Relaxed structures from a DFT study of the recoil ejection of Cu from the surface of initially bare Cu(111), then modified (added F: 6.1 per nm²)

They can include metastable forms, forms that only their symmetry keeps from distorting, and reference structures, such as a clean host or a free molecule. Many lattices were held, and may come from another functional. Learned potentials proposed many of the starting structures, and made any amorphous part.

A slab (60 Cu and 4 F atoms), relaxed in r2SCAN with the first 24 atoms held:
64
Lattice="8.7209 0 0 -4.3605 7.5525 0 0 0 23.6" pbc="T T F"
Cu 2.907 0 2
Cu 7.267 0 2
Cu 0.727 1.259 2
Cu 5.087 1.259 2
Cu -1.454 2.518 2
Cu 2.907 2.518 2
Cu 0.727 3.776 2
Cu 5.087 3.776 2
Cu -1.454 5.035 2
Cu 2.907 5.035 2
Cu -3.634 6.294 2
Cu 0.727 6.294 2
Cu 1.454 0 4.055
Cu 5.814 0 4.055
Cu -0.727 1.259 4.055
Cu 3.634 1.259 4.055
Cu 1.453 2.518 4.055
Cu 5.814 2.518 4.055
Cu -0.727 3.776 4.055
Cu 3.634 3.776 4.055
Cu -2.907 5.035 4.055
Cu 1.453 5.035 4.055
Cu -0.727 6.294 4.055
Cu 3.634 6.294 4.055
Cu 2.18 1.254 6.14
Cu 6.54 1.254 6.14
Cu -0.004 2.515 6.14
Cu 4.357 2.515 6.14
Cu -0.001 5.03 6.14
Cu 4.36 5.03 6.14
Cu -2.184 6.291 6.14
Cu 2.177 6.291 6.14
Cu 0 -0.001 6.189
Cu 4.36 -0.001 6.189
Cu -2.181 3.776 6.189
Cu 2.18 3.776 6.189
Cu 0.729 1.262 8.258
Cu 5.089 1.262 8.258
Cu 2.906 2.504 8.256
Cu 7.266 2.504 8.256
Cu 0.715 3.768 8.256
Cu 5.076 3.768 8.256
Cu -1.452 5.038 8.258
Cu 2.909 5.038 8.258
Cu 0.726 6.28 8.256
Cu 5.086 6.28 8.256
Cu -1.465 7.545 8.256
Cu 2.896 7.545 8.256
Cu 3.616 1.269 10.311
Cu 7.976 1.269 10.311
Cu 1.43 2.477 10.306
Cu 5.791 2.478 10.306
Cu -0.709 3.766 10.311
Cu 3.652 3.766 10.311
Cu 1.435 5.045 10.311
Cu 5.796 5.045 10.311
Cu -0.75 6.254 10.306
Cu 3.61 6.254 10.306
Cu -2.889 7.542 10.311
Cu 1.471 7.542 10.311
F 2.169 3.759 11.752
F 6.53 3.759 11.752
F -0.011 7.535 11.752
F 4.35 7.536 11.751
